DFT results

According to optB88-vdW//r2SCAN+rVV10, the reaction Si(nPr)(OMe)3 → Si(nPr)(OMe)2* + OMe* (Si(nPr)(OMe)3 = trimethoxy(propyl)silane) on Co (0001), bare (surface cell area 1.47 nm²) (remark: not checked against measurements) has a reaction energy (from the separated reactants to the adsorbed products, with the surface annealed) of -1.27 eV.
At the optB88-vdW//r2SCAN+rVV10 level, the reaction O-H* + RuCpEt(CO)2 → O-Ru(C5H5)(CO)2* + C2H6 (RuCpEt(CO)2 = dicarbonyl(cyclopentadienyl)(ethyl)ruthenium) at a full inhibitor layer of acetic acid (bound by AcOH + OH* → C2H3O2* + H2O; 3.4 per nm²) on amorphous SiO2 with 4.1 OH per nm² (1.45 nm² cell) (remark: not checked against measurements; a spectator ligand has slipped on or left its metal; one patch of a glass that a learned potential made; the slab has a lower form) shows a reaction energy (from the separated reactants to the adsorbed products) of 0.19 eV.
According to HSE06-D3(BJ)//r2SCAN+rVV10, the reaction N-H* + Ru(PhEt)(Et-chd) → N-Ru(Et-chd)(PhEt·H)* (Ru(PhEt)(Et-chd) = (1-ethyl-1,4-cyclohexadiene)(ethylbenzene)ruthenium) on amorphous Si₂N₂O (1.7 NH₂/nm², 3.4 OH/nm², 3.4 NH/nm²) (surface cell area 1.18 nm²) (remark: not checked against measurements; its edge-sharing tetrahedra may be unusually reactive; one patch of a glass that a learned potential made; the slab has a lower form) has a reaction energy (from the separated reactants to the adsorbed products) of 0.25 eV.
According to optB88-vdW//r2SCAN+rVV10, the reaction MoCl5 → MoCl4* + Cl* at a full inhibitor layer of FC6H4NH2 (bound by FC6H4NH2 + OH* → C6H5NF* + H2O; 3.6 per nm²) on amorphous Al₂O₃ with 7.2 OH/nm² (surface cell area 1.11 nm²) (remark: not checked against measurements; one patch of a glass that a learned potential made; the slab has a lower form) has a reaction energy (from the separated reactants to the adsorbed products) of 0.03 eV.